Simulation summary

DD-RSH-CAM run on rhombohedral BaTiO3 (R3m), Ge on Ti's site (remark: this charge state isn't settled) finished: r_min(Ge–O), charge state q = -2 = 1.93 Å, magnitude of the Ge displacement from its lattice site for defect charge -2 = 0.24 Å